{"formula": "m-hafnium oxide", "case": "pair made of a carbon dopant on an oxygen site and the copper interstitial", "xc": "DFT-r2SCAN", "remark": "a level of C_O–Cu_i may be missing", "metastable ε(3+/2+) − Ev [eV]": 1.80, "metastable ε(2+/1+) − Ev [eV]": 1.82, "metastable ε(1+/0) − Ev [eV]": 1.57}
{"formula": "m-zirconia", "case": "pair made of a nitrogen dopant on an oxygen site and a missing oxygen atom", "xc": "DFT-r2SCAN", "remark": "N_O–v_O(+6) may not be converged", "metastable ε(6+/5+) − Ev [eV]": 0.55}
{"formula": "α-alumina", "sg": "R-3c", "case": "pair made of a chlorine dopant on an oxygen site and a magnesium dopant on an aluminum site", "xc": "DFT-HSE06", "metastable ε(2+/1+) − Ev [eV]": 0.68, "metastable Ec − ε(2+/1+) [eV]": 7.42, "metastable ε(1+/0) − Ev [eV]": 0.51, "metastable Ec − ε(1+/0) [eV]": 7.59}